AuLiTe2 (P3m1) by DFT-PBEsol → density of electronic states g(E) within roughly 0.2 eV on either side of the Fermi level 0.513 states/eV per atom, mean magnitude of the group velocity on the Fermi surface 5.904 10⁵ m/s, elastic stiffness c11 18.69 GPa, elastic stiffness c12 24.84 GPa, elastic stiffness c13 29.75 GPa, elastic stiffness c33 77.04 GPa
LiCsGeF6 (P312) by DFT-r2SCAN → conduction-band effective mass 0.62 m_0